When a sheet of VSn3S8 is calculated with WC (remark: doubtful), the E_vac − EF is 6.35 eV.